Simulation summary

| Compound | Space group | System | Method | Calculated E$_{gap}$ [eV] |
|---|---|---|---|---|
| tetragonal ZnRaPF | P4/nmm | - | HSEsol+SOC | 1.0 |
| InAlS3 | C2/m | sheet, 1 layer | GW (G0W0 from PBEsol) | 3.5 |
| orthorhombic Al$_{4}$RuMo (010) | Cmmm | slab thickness = 12.7 Å | vdW-DF-cx | 0.0 |
| monoclinic Ga$_{3}$Al$_{3}$In$_{2}$P$_{6}$Sb$_{2}$ | Cm | - | LDA | 0.0 |
| monoclinic Al$_{3}$InAsSb$_{3}$ (010) | Cm | slab thickness = 10.8 Å | HSE06 | 1.1 |
| orthorhombic Pd$_{4}$BaB (001) | Pnma | slab thickness = 11.9 Å | HSE06 | 0.0 |
| orthorhombic Pd$_{3}$K$_{2}$Se$_{4}$ | Fmmm | - | PBEsol | 0.6 |
| rhombohedral MnLa$_{2}$MgO$_{6}$ (11-20) | R-3 | slab thickness = 5.5 Å | r2SCAN+rVV10 | 1.6 |
| ZnVO3 | Pnma | (001) surface, 10.1 Å film | PBEsol | 0.0 |
| Mg3RhCu2 | P-3m1 | (10-10) surface, 3.8 Å film | PBEsol | 0.0 |
| rhombohedral GaAg$_{2}$Ca (10-10) | R-3m | slab thickness = 3.9 Å | HISS | 0.0 |
| tetragonal GaZn$_{3}$Ba (100) | I4mm | slab thickness = 4.5 Å | r2SCAN+D3(BJ)-ATM+SOC | 0.0 |